Simulation summary

1. ammonium chloride (space group R3m, no. 160): DFT (PBE) volumetric mass density 1.15 g/cc, energy of cohesion 3.25 eV per atom [experimental value: NH4Cl (sal ammoniac, Pm-3m): density = 1.53 g/cm³; NH4Cl (solid, Pm-3m): cohesive energy = 1779.4 kJ/mol (enthalpy of atomisation at 298 K)]